Computed values

When hexagonal BaSn$_3$O$_4$ (P-62c) is calculated with r²SCAN+rVV10, the shear modulus is 25 GPa and the Young's modulus is 64 GPa. When tetragonal Al$_2$SbP (P-4m2) is calculated with DFT-HSE06, the energy of formation is -0.44 eV/atom. When tetragonal Y$_4$Bi$_3$Te (I4/mmm) is calculated with DFT-r2SCAN, the shear modulus is 37 GPa and the Young's modulus is 93 GPa. We ran r²SCAN+rVV10 on monoclinic TlNb$_{12}$As$_4$Te$_{12}$ (Cm) and found that its bulk modulus is 81 GPa. When hexagonal zirconium monoxide is calculated with DFT-r2SCAN, the shear modulus is 127 GPa and the Young's modulus is 316 GPa. When a (010) slab of monoclinic Ag$_2$CdSiS$_4$ (Pc) is calculated with r²SCAN+rVV10, the ionization energy is 5.95 eV. We ran DFT-r2SCAN on HfMoAl (Amm2) and found that its shear modulus is 72 GPa and its Young's modulus is 187 GPa. When orthorhombic K$_2$CuNbS$_4$ (Fddd) is calculated with r²SCAN+rVV10, the shear modulus is 12 GPa and the Young's modulus is 31 GPa.